Calculations on the gas-phase ion-pair formation e⁻ + BCl2(OSiH3) → BCl2⁺ + SiH3O⁻ + e⁻ with B2GP-PLYP-D3(BJ)//ωB97X-D3(BJ) (remark: not checked against measurements) yield a 0 K thermochemical limit for the reaction of 10.52 eV. With ωB97M-V//ωB97X-D3(BJ), we obtain for dissociative electron attachment to gas-phase AsF2 yielding F⁻ and AsF (remark: not checked against measurements) a 0 K thermochemical limit for the reaction of 1.25 eV. With r2SCAN-D4//ωB97X-D3(BJ), we obtain for the gas-phase dissociative electron attachment e⁻ + AlMeI → AlI⁻ + CH3 (remark: not checked against measurements) a 0 K thermochemical limit for the reaction of 1.01 eV. With PBE0-D3(BJ)//ωB97X-D3(BJ), we obtain for BeBr(g) + e⁻ → Be(g) + Br⁻(g) (remark: not checked against measurements) a 0 K thermochemical limit for the reaction of 0.16 eV. Calculations on the gas-phase dissociative electron attachment e⁻ + InMe(vinyl) → InMe + C2H3⁻ with PBE0-D3(BJ)//ωB97X-D3(BJ) (remark: not checked against measurements) yield a 0 K thermochemical limit for the reaction of 0.92 eV. With B2GP-PLYP-D3(BJ)//ωB97X-D3(BJ), we obtain for the gas-phase dissociative electron attachment e⁻ + SbOCl3 → SbCl3 + O⁻ (remark: not checked against measurements) a 0 K thermochemical limit for the reaction of 0.91 eV. Calculations on the gas-phase reaction e + Sn(OH) → OH⁺ + Sn + 2e with B2GP-PLYP-D3(BJ)//ωB97X-D3(BJ) (remark: not checked against measurements; an atom's spin-orbit lowering may be too small) yield a 0 K thermochemical limit for the reaction of 16.66 eV. Calculations on the O⁻ + NbOBr⁺ ion-pair channel of gas-phase NbO2Br under electron impact with ωB97M-V//ωB97X-D3(BJ) (remark: not checked against measurements) yield a 0 K thermochemical limit for the reaction of 12.95 eV. With PBE0-D3(BJ)//ωB97X-D3(BJ), we obtain for the gas-phase ion-pair formation e⁻ + Ti(NMe2)(OH)3 → Ti(OH)3⁺ + NMe2⁻ + e⁻ (remark: not checked against measurements) a 0 K thermochemical limit for the reaction of 9.87 eV. With B2GP-PLYP-D3(BJ)//ωB97X-D3(BJ), we obtain for the gas-phase dissociative ionization e⁻ + C6H6 → Ph + H⁺ + 2 e⁻ (parent molecule: benzene) (remark: this method's mean absolute error is over its lab check's limit) a 0 K thermochemical limit for the reaction of 18.35 eV. Calculations on the gas-phase electron-impact dissociative ionization CF3OCF3 + e⁻ → CF3⁺ + CF3O + 2e⁻ (parent molecule: bis(trifluoromethyl) ether) with PBE0-D3(BJ)//ωB97X-D3(BJ) yield a 0 K thermochemical limit for the reaction of 13.39 eV. Calculations on the gas-phase reaction e + WO(NH2)2 → W(NH2)2 + O⁺ + 2e with r2SCAN-D4//ωB97X-D3(BJ) (remark: not checked against measurements; a ground state's spin is unsure) yield a 0 K thermochemical limit for the reaction of 21.79 eV. With ωB97M-V//ωB97X-D3(BJ), we obtain for the gas-phase dissociative ionization e⁻ + InMeEt → InMe⁺ + C2H5 + 2 e⁻ (remark: not checked against measurements) a 0 K thermochemical limit for the reaction of 8.30 eV. Calculations on the gas-phase ion-pair formation e⁻ + CoF(CO)2 → Co(CO)2⁺ + F⁻ + e⁻ with B2GP-PLYP-D3(BJ)//ωB97X-D3(BJ) (remark: not checked against measurements; spin-contaminated) yield a 0 K thermochemical limit for the reaction of 7.95 eV. With r2SCAN-D4//ωB97X-D3(BJ), we obtain for the gas-phase dissociative electron attachment e⁻ + HfCp2Cl → HfCpCl⁻ + Cp (remark: not checked against measurements) a 0 K thermochemical limit for the reaction of 3.80 eV. Calculations on the gas-phase ion-pair formation e⁻ + GeMe3(NH2) → GeMe3⁺ + NH2⁻ + e⁻ with CCSD(T)//ωB97X-D3(BJ) (remark: not checked against measurements) yield a 0 K thermochemical limit for the reaction of 9.45 eV. Calculations on the Cl⁻ + SiClBrI⁺ ion-pair channel of gas-phase SiCl2BrI under electron impact with PBE0-D3(BJ)//ωB97X-D3(BJ) (remark: not checked against measurements) yield a 0 K thermochemical limit for the reaction of 8.45 eV. With PBE0-D3(BJ)//ωB97X-D3(BJ), we obtain for e + GeFBr2 → F + GeBr2+ + 2e (dissociative ionization, gas phase) (remark: not checked against measurements) a 0 K thermochemical limit for the reaction of 12.77 eV. Calculations on the O⁻ + Si(OH)⁺ ion-pair channel of gas-phase SiO(OH) under electron impact with B2GP-PLYP-D3(BJ)//ωB97X-D3(BJ) (remark: not checked against measurements) yield a 0 K thermochemical limit for the reaction of 10.90 eV. With ωB97M-V//ωB97X-D3(BJ), we obtain for the gas-phase dissociative ionization e⁻ + GaCl3(thf) → GaCl3 + THF⁺ + 2 e⁻ (thf: tetrahydrofuran) (remark: not checked against measurements) a 0 K thermochemical limit for the reaction of 10.45 eV. Calculations on the gas-phase dissociative ionization e⁻ + AlH(iBu) → AlH⁺ + iBu + 2 e⁻ with PBE0-D3(BJ)//ωB97X-D3(BJ) (remark: not checked against measurements) yield a 0 K thermochemical limit for the reaction of 10.02 eV. With r2SCAN-D4//ωB97X-D3(BJ), we obtain for e + CHF2O → F + HCOF+ + 2e (dissociative ionization, gas phase) (parent molecule: difluoromethoxy radical) (remark: not checked against measurements) a 0 K thermochemical limit for the reaction of 13.37 eV. Calculations on the gas-phase reaction e + SeOBr → SeO + Br⁺ + 2e with B2GP-PLYP-D3(BJ)//ωB97X-D3(BJ) (remark: not checked against measurements) yield a 0 K thermochemical limit for the reaction of 13.35 eV. Calculations on the gas-phase dissociative electron attachment e⁻ + SiH2(tBu) → SiH(tBu) + H⁻ with r2SCAN-D4//ωB97X-D3(BJ) (remark: not checked against measurements) yield a 0 K thermochemical limit for the reaction of 2.40 eV.